{"compound": "La3Pd", "space_group": "Cmcm, No. 63", "method": "HISS", "density of states within about 0.4 eV of the Fermi level [states/eV per atom]": 1.077}
{"compound": "MgCu2O3", "space_group": "Pmmn", "system": "As substituting for O (4-fold site), 1 in 24", "method": "SOGGA11", "density of states within about 0.4 eV of the Fermi level [states/eV per atom]": 0.389}
{"compound": "CsRb3F8", "space_group": "Immm, No. 71", "method": "BEEF-vdW", "remark": "doubtful: the average over energy may be far from the value at the Fermi level itself, and can even change the other way", "density of states within about 0.4 eV of the Fermi level [states/eV per atom]": 0.812}
{"compound": "HfNbSn2S8", "space_group": "P3m1", "system": "Sb substituting for Sn (site 2 of 2), 1 in 6", "method": "TM", "density of states within about 0.4 eV of the Fermi level [states/eV per atom]": 0.261}